Simulation summary

Compound  Space group  measured  Functional  Result
SrCaP2  P-62m  -  Boltzmann equation in r2SCAN  wave-like tunneling fraction of the lattice thermal conductivity at 300 K from the Boltzmann transport equation with r2SCAN 4.00 %; κ$_L$,max/κ$_L$,min at 300 K (r2SCAN, BTE) 1.08; lowest directional κ$_L$ at 300 K (r2SCAN, phonon BTE) 5.10 W/mK; average relative linewidth ⟨Γ/ω⟩ at 300 K from the r2SCAN phonon Boltzmann equation 1.40 %; κ$_l$,avg (300 K, phonon BTE, r2SCAN) 5.24 W/mK
langasite-type Ba$_3$Ga$_3$NbO$_{14}$Si$_2$  -  -  Boltzmann equation in r2SCAN  wave-like tunneling fraction of the lattice thermal conductivity at 300 K from the Boltzmann transport equation with r2SCAN 14.41 %; κ$_L$,max/κ$_L$,min at 300 K (r2SCAN, BTE) 1.51; lattice thermal conductivity along the least conductive direction at 300 K (r2SCAN) 2.34 W/mK; average relative linewidth ⟨Γ/ω⟩ at 300 K from the r2SCAN phonon Boltzmann equation 2.57 %; κ$_l$,avg (300 K, phonon BTE, r2SCAN) 2.74 W/mK
InAlO2  R-3m  -  Boltzmann equation in r2SCAN  wave-like tunneling fraction of the lattice thermal conductivity at 300 K from the Boltzmann transport equation with r2SCAN 0.40 %; average relative linewidth ⟨Γ/ω⟩ at 300 K from the r2SCAN phonon Boltzmann equation 0.97 %
AsCuIn2Te2  I-4m2, no. 119  -  Boltzmann equation in r2SCAN+rVV10  wave-like tunneling fraction of the lattice thermal conductivity at 300 K from the Boltzmann transport equation with r2SCAN 1.00 %; maximum-to-minimum directional phonon thermal conductivity ratio at 300 K from vdW-corrected r²SCAN 1.5; smallest principal value of the lattice thermal conductivity tensor at 300 K from r²SCAN with van der Waals interactions 6.48 W/mK; mean fractional phonon linewidth ⟨Γ/ω⟩ at T = 300 K from vdW-corrected r²SCAN 1.4 %; κ$_l$,avg (300 K, phonon BTE, r2SCAN) 8.65 W/mK
monoclinic Al$_2$O$_4$Sr  -  -  Boltzmann equation in r2SCAN  wave-like tunneling fraction of the lattice thermal conductivity at 300 K from the Boltzmann transport equation with r2SCAN 20.46 %; κ$_L$,max/κ$_L$,min at 300 K (r2SCAN, BTE) 1.15; lowest directional κ$_L$ at 300 K (r2SCAN, phonon BTE) 2.51 W/mK; average relative linewidth ⟨Γ/ω⟩ at 300 K from the r2SCAN phonon Boltzmann equation 2.25 %; r2SCAN direction-averaged lattice thermal conductivity κ$_L$ at 300 K 2.73 W/mK
BeTe$_4$Zn$_3$  P-43m, No. 215  -  Boltzmann equation in r2SCAN  wave-like tunneling fraction of the lattice thermal conductivity at 300 K from the Boltzmann transport equation with r2SCAN 0.87 %; κ$_L$,max/κ$_L$,min at 300 K (r2SCAN, BTE) 1.00; lowest directional κ$_L$ at 300 K (r2SCAN, phonon BTE) 15.30 W/mK; average relative linewidth ⟨Γ/ω⟩ at 300 K from the r2SCAN phonon Boltzmann equation 0.66 %; r2SCAN direction-averaged lattice thermal conductivity κ$_L$ at 300 K 15.3 W/mK
CdMg$_2$S$_4$Zn  I-42m, No. 121  -  Boltzmann equation in r2SCAN  wave-like tunneling fraction of the lattice thermal conductivity at 300 K from the Boltzmann transport equation with r2SCAN 1.31 %; κ$_L$,max/κ$_L$,min at 300 K (r2SCAN, BTE) 1.34; lowest directional κ$_L$ at 300 K (r2SCAN, phonon BTE) 8.15 W/mK; average relative linewidth ⟨Γ/ω⟩ at 300 K from the r2SCAN phonon Boltzmann equation 1.17 %; r2SCAN direction-averaged lattice thermal conductivity κ$_L$ at 300 K 10.0 W/mK
chalcopyrite GaLiTe$_2$  -  -  Boltzmann equation in r2SCAN+rVV10  wave-like tunneling fraction of the lattice thermal conductivity at 300 K from the Boltzmann transport equation with r2SCAN 1.41 %; κ$_L$,max/κ$_L$,min at 300 K (r2SCAN, BTE) 1.36; lowest directional κ$_L$ at 300 K (r2SCAN, phonon BTE) 5.30 W/mK; average relative linewidth ⟨Γ/ω⟩ at 300 K from the r2SCAN phonon Boltzmann equation 1.00 %; κ$_l$,avg (300 K, phonon BTE, r2SCAN) 5.93 W/mK; average lattice thermal conductivity at 300 K for a grain size of 20 nm (r2SCAN+rVV10) 1.52 W/mK
hexagonal GaO$_3$Y  P6$_3$cm, No. 185  -  Boltzmann equation in r2SCAN  wave-like tunneling fraction of the lattice thermal conductivity at 300 K from the Boltzmann transport equation with r2SCAN 6.85 %; κ$_L$,max/κ$_L$,min at 300 K (r2SCAN, BTE) 1.55; lowest directional κ$_L$ at 300 K (r2SCAN, phonon BTE) 9.58 W/mK; average relative linewidth ⟨Γ/ω⟩ at 300 K from the r2SCAN phonon Boltzmann equation 2.77 %; r2SCAN direction-averaged lattice thermal conductivity κ$_L$ at 300 K 11.4 W/mK
LuO$_6$SbSn  P2$_1$/c, No. 14  -  Boltzmann equation in r2SCAN  wave-like tunneling fraction of the lattice thermal conductivity at 300 K from the Boltzmann transport equation with r2SCAN 5.61 %; ratio of the largest to the smallest principal lattice thermal conductivity at 300 K calculated with r2SCAN 1.26; lattice thermal conductivity along the least conductive direction at 300 K (r2SCAN) 6.23 W/mK; average frequency-normalised phonon broadening at 300 K at the r2SCAN level 1.1 %; κ$_l$,avg (300 K, phonon BTE, r2SCAN) 6.85 W/mK
iridarsenite (IrAs2)  P21/c  -  Boltzmann equation in r2SCAN  wave-like tunneling fraction of the lattice thermal conductivity at 300 K from the Boltzmann transport equation with r2SCAN 0.21 %; κ$_L$,max/κ$_L$,min at 300 K (r2SCAN, BTE) 1.14; lowest directional κ$_L$ at 300 K (r2SCAN, phonon BTE) 27.47 W/mK; average relative linewidth ⟨Γ/ω⟩ at 300 K from the r2SCAN phonon Boltzmann equation 0.21 %; r2SCAN direction-averaged lattice thermal conductivity κ$_L$ at 300 K 29.83 W/mK
O$_4$PbSe  P2$_1$/c, No. 14  -  Boltzmann equation in r2SCAN  wave-like tunneling fraction of the lattice thermal conductivity at 300 K from the Boltzmann transport equation with r2SCAN 36.15 %; κ$_L$,max/κ$_L$,min at 300 K (r2SCAN, BTE) 1.58; lowest directional κ$_L$ at 300 K (r2SCAN, phonon BTE) 0.65 W/mK; average frequency-normalised phonon broadening at 300 K at the r2SCAN level 7.3 %; r2SCAN direction-averaged lattice thermal conductivity κ$_L$ at 300 K 0.821 W/mK
As$_2$K$_2$Pd  Cmcm, No. 63  -  Boltzmann equation in r2SCAN  wave-like tunneling fraction of the lattice thermal conductivity at 300 K from the Boltzmann transport equation with r2SCAN 12.97 %; ratio of the largest to the smallest principal lattice thermal conductivity at 300 K calculated with r2SCAN 1.46; lattice thermal conductivity along the least conductive direction at 300 K (r2SCAN) 0.69 W/mK; average frequency-normalised phonon broadening at 300 K at the r2SCAN level 4.9 %; κ$_l$,avg (300 K, phonon BTE, r2SCAN) 0.79 W/mK
BaSi4O9  P-6c2  -  Boltzmann equation in r2SCAN  wave-like tunneling fraction of the lattice thermal conductivity at 300 K from the Boltzmann transport equation with r2SCAN 11.21 %; κ$_L$,max/κ$_L$,min at 300 K (r2SCAN, BTE) 2.63; lowest directional κ$_L$ at 300 K (r2SCAN, phonon BTE) 3.39 W/mK; average relative linewidth ⟨Γ/ω⟩ at 300 K from the r2SCAN phonon Boltzmann equation 1.33 %; r2SCAN direction-averaged lattice thermal conductivity κ$_L$ at 300 K 5.22 W/mK
LaN$_3$W  R3c, No. 161  -  Boltzmann equation in r2SCAN  wave-like tunneling fraction of the lattice thermal conductivity at 300 K from the Boltzmann transport equation with r2SCAN 6.54 %; κ$_L$,max/κ$_L$,min at 300 K (r2SCAN, BTE) 1.13; lowest directional κ$_L$ at 300 K (r2SCAN, phonon BTE) 6.92 W/mK; average relative linewidth ⟨Γ/ω⟩ at 300 K from the r2SCAN phonon Boltzmann equation 1.85 %; κ$_l$,avg (300 K, phonon BTE, r2SCAN) 7.51 W/mK
orpiment (As$_2$S$_3$)  -  As2S3 (amorphous): thermal conductivity = 0.167 W/(m K) (313 K)  Boltzmann equation in r2SCAN+rVV10  wave-like tunneling fraction of the lattice thermal conductivity at 300 K from the Boltzmann transport equation with r2SCAN 3.56 %; κ$_L$,max/κ$_L$,min at 300 K (r2SCAN, BTE) 6.60; lowest directional κ$_L$ at 300 K (r2SCAN, phonon BTE) 0.96 W/mK; average relative linewidth ⟨Γ/ω⟩ at 300 K from the r2SCAN phonon Boltzmann equation 1.18 %; direction-averaged lattice thermal conductivity κ$_L$ at 300 K from dispersion-corrected r2SCAN 3.41 W/mK
Al$_2$Cu$_2$S$_3$Te  C2, No. 5  -  Boltzmann equation in r2SCAN  wave-like tunneling fraction of the lattice thermal conductivity at 300 K from the Boltzmann transport equation with r2SCAN 2.06 %; κ$_L$,max/κ$_L$,min at 300 K (r2SCAN, BTE) 1.27; lowest directional κ$_L$ at 300 K (r2SCAN, phonon BTE) 4.99 W/mK; average relative linewidth ⟨Γ/ω⟩ at 300 K from the r2SCAN phonon Boltzmann equation 3.19 %; κ$_l$,avg (300 K, phonon BTE, r2SCAN) 5.75 W/mK
Ga$_4$GeSb$_2$Se  I-42m, No. 121  -  Boltzmann equation in r2SCAN+rVV10  wave-like tunneling fraction of the lattice thermal conductivity at 300 K from the Boltzmann transport equation with r2SCAN 1.15 %; κ$_L$,max/κ$_L$,min at 300 K (r2SCAN, BTE) 1.09; lowest directional κ$_L$ at 300 K (r2SCAN, phonon BTE) 9.32 W/mK; average relative linewidth ⟨Γ/ω⟩ at 300 K from the r2SCAN phonon Boltzmann equation 0.86 %; κ$_l$,avg (300 K, phonon BTE, r2SCAN) 9.91 W/mK
AlGeP  R3m  -  Boltzmann equation in r2SCAN  wave-like tunneling fraction of the lattice thermal conductivity at 300 K from the Boltzmann transport equation with r2SCAN 0.16 %; κ$_L$,max/κ$_L$,min at 300 K (r2SCAN, BTE) 2.01; lowest directional κ$_L$ at 300 K (r2SCAN, phonon BTE) 27.27 W/mK; average relative linewidth ⟨Γ/ω⟩ at 300 K from the r2SCAN phonon Boltzmann equation 0.37 %; r2SCAN direction-averaged lattice thermal conductivity κ$_L$ at 300 K 45.63 W/mK
orthorhombic MgSiN2  Pna21  thermal conductivity = 23 W/(m K) (ceramic, 300 K)  Boltzmann equation in r2SCAN  wave-like tunneling fraction of the lattice thermal conductivity at 300 K from the Boltzmann transport equation with r2SCAN 0.53 %; κ$_L$,max/κ$_L$,min at 300 K (r2SCAN, BTE) 1.14; lowest directional κ$_L$ at 300 K (r2SCAN, phonon BTE) 53.60 W/mK; average relative linewidth ⟨Γ/ω⟩ at 300 K from the r2SCAN phonon Boltzmann equation 0.41 %; κ$_l$,avg (300 K, phonon BTE, r2SCAN) 58.31 W/mK
Mg$_4$O$_5$Zn  C2/m, No. 12  -  Boltzmann equation in r2SCAN  wave-like tunneling fraction of the lattice thermal conductivity at 300 K from the Boltzmann transport equation with r2SCAN 4.68 %; κ$_L$,max/κ$_L$,min at 300 K (r2SCAN, BTE) 1.80; lowest directional κ$_L$ at 300 K (r2SCAN, phonon BTE) 11.35 W/mK; average relative linewidth ⟨Γ/ω⟩ at 300 K from the r2SCAN phonon Boltzmann equation 1.41 %; r2SCAN direction-averaged lattice thermal conductivity κ$_L$ at 300 K 15.92 W/mK
orthorhombic Bi$_2$O$_5$Si  Cmc2$_1$, No. 36  -  Boltzmann equation in r2SCAN  wave-like tunneling fraction of the lattice thermal conductivity at 300 K from the Boltzmann transport equation with r2SCAN 22.74 %; κ$_L$,max/κ$_L$,min at 300 K (r2SCAN, BTE) 3.03; lowest directional κ$_L$ at 300 K (r2SCAN, phonon BTE) 1.06 W/mK; average relative linewidth ⟨Γ/ω⟩ at 300 K from the r2SCAN phonon Boltzmann equation 4.21 %; r2SCAN direction-averaged lattice thermal conductivity κ$_L$ at 300 K 2 W/mK
AlLa$_5$O$_{13}$Si$_2$  Pm, No. 6  -  Boltzmann equation in r2SCAN  wave-like tunneling fraction of the lattice thermal conductivity at 300 K from the Boltzmann transport equation with r2SCAN 40.98 %; κ$_L$,max/κ$_L$,min at 300 K (r2SCAN, BTE) 1.14; lowest directional κ$_L$ at 300 K (r2SCAN, phonon BTE) 1.35 W/mK; average relative linewidth ⟨Γ/ω⟩ at 300 K from the r2SCAN phonon Boltzmann equation 5.17 %; r2SCAN direction-averaged lattice thermal conductivity κ$_L$ at 300 K 1.45 W/mK
Lu$_2$Mo$_4$O$_{15}$  P2$_1$/c, No. 14  -  Boltzmann equation in r2SCAN  wave-like tunneling fraction of the lattice thermal conductivity at 300 K from the Boltzmann transport equation with r2SCAN 37.22 %; κ$_L$,max/κ$_L$,min at 300 K (r2SCAN, BTE) 1.37; lowest directional κ$_L$ at 300 K (r2SCAN, phonon BTE) 1.00 W/mK; average relative linewidth ⟨Γ/ω⟩ at 300 K from the r2SCAN phonon Boltzmann equation 4.34 %; r2SCAN direction-averaged lattice thermal conductivity κ$_L$ at 300 K 1.23 W/mK
zinc-blende BP  F-43m  thermal conductivity = 490 W/(m K)  Boltzmann equation in r2SCAN  wave-like tunneling fraction of the lattice thermal conductivity at 300 K from the Boltzmann transport equation with r2SCAN 0.00 %; κ$_L$,max/κ$_L$,min at 300 K (r2SCAN, BTE) 1.00; lowest directional κ$_L$ at 300 K (r2SCAN, phonon BTE) 470.26 W/mK; average relative linewidth ⟨Γ/ω⟩ at 300 K from the r2SCAN phonon Boltzmann equation 0.10 %; r2SCAN direction-averaged lattice thermal conductivity κ$_L$ at 300 K 470.3 W/mK
Hf$_3$O$_8$Sn  P2, No. 3  -  Boltzmann equation in r2SCAN  wave-like tunneling fraction of the lattice thermal conductivity at 300 K from the Boltzmann transport equation with r2SCAN 3.00 %; ratio of the largest to the smallest principal lattice thermal conductivity at 300 K calculated with r2SCAN 1.55; lattice thermal conductivity along the least conductive direction at 300 K (r2SCAN) 8.48 W/mK; average frequency-normalised phonon broadening at 300 K at the r2SCAN level 1.3 %; κ$_l$,avg (300 K, phonon BTE, r2SCAN) 11.41 W/mK
As$_3$LaZn$_3$  Pnma, No. 62  -  Boltzmann equation in r2SCAN  wave-like tunneling fraction of the lattice thermal conductivity at 300 K from the Boltzmann transport equation with r2SCAN 12.65 %; κ$_L$,max/κ$_L$,min at 300 K (r2SCAN, BTE) 2.29; lowest directional κ$_L$ at 300 K (r2SCAN, phonon BTE) 1.21 W/mK; average relative linewidth ⟨Γ/ω⟩ at 300 K from the r2SCAN phonon Boltzmann equation 2.73 %; κ$_l$,avg (300 K, phonon BTE, r2SCAN) 1.85 W/mK
ikunolite (Bi4S3)  R-3m  -  Boltzmann equation in r2SCAN+rVV10  wave-like tunneling fraction of the lattice thermal conductivity at 300 K from the Boltzmann transport equation with r2SCAN 13.00 %; mean fractional phonon linewidth ⟨Γ/ω⟩ at T = 300 K from vdW-corrected r²SCAN 4.8 %
SeTe$_2$Zn$_3$  Cc, No. 9  -  Boltzmann equation in r2SCAN  wave-like tunneling fraction of the lattice thermal conductivity at 300 K from the Boltzmann transport equation with r2SCAN 1.49 %; κ$_L$,max/κ$_L$,min at 300 K (r2SCAN, BTE) 1.13; lowest directional κ$_L$ at 300 K (r2SCAN, phonon BTE) 9.50 W/mK; average relative linewidth ⟨Γ/ω⟩ at 300 K from the r2SCAN phonon Boltzmann equation 0.91 %; κ$_l$,avg (300 K, phonon BTE, r2SCAN) 10.23 W/mK
I$_4$Nb  Cmc2$_1$, No. 36  -  Boltzmann equation in r2SCAN+rVV10  wave-like tunneling fraction of the lattice thermal conductivity at 300 K from the Boltzmann transport equation with r2SCAN 8.13 %; κ$_L$,max/κ$_L$,min at 300 K (r2SCAN, BTE) 6.23; lowest directional κ$_L$ at 300 K (r2SCAN, phonon BTE) 0.45 W/mK; average relative linewidth ⟨Γ/ω⟩ at 300 K from the r2SCAN phonon Boltzmann equation 2.14 %; direction-averaged lattice thermal conductivity κ$_L$ at 300 K from dispersion-corrected r2SCAN 1.29 W/mK
CaN$_2$Zr  R-3m, No. 166  -  Boltzmann equation in r2SCAN  wave-like tunneling fraction of the lattice thermal conductivity at 300 K from the Boltzmann transport equation with r2SCAN 2.05 %; κ$_L$,max/κ$_L$,min at 300 K (r2SCAN, BTE) 1.70; lowest directional κ$_L$ at 300 K (r2SCAN, phonon BTE) 8.65 W/mK; average relative linewidth ⟨Γ/ω⟩ at 300 K from the r2SCAN phonon Boltzmann equation 2.24 %; r2SCAN direction-averaged lattice thermal conductivity κ$_L$ at 300 K 12.68 W/mK
Mg$_2$Sb$_2$Sr  P-3m1, No. 164  -  Boltzmann equation in r2SCAN  wave-like tunneling fraction of the lattice thermal conductivity at 300 K from the Boltzmann transport equation with r2SCAN 0.97 %; κ$_L$,max/κ$_L$,min at 300 K (r2SCAN, BTE) 1.11; lowest directional κ$_L$ at 300 K (r2SCAN, phonon BTE) 7.05 W/mK; average relative linewidth ⟨Γ/ω⟩ at 300 K from the r2SCAN phonon Boltzmann equation 0.94 %; r2SCAN direction-averaged lattice thermal conductivity κ$_L$ at 300 K 7.55 W/mK